Computed values

formula; space group; case; method; result
AlB2-type magnesium diboride; -; germanium substituting for magnesium, site fraction 1/8; DFT (LDA); substitution energy 1.9 eV
LaYRhCu(110); F-43m; film thickness 12.3 Å; DFT-PBEsol; surface energy per unit area 1.0 J m-2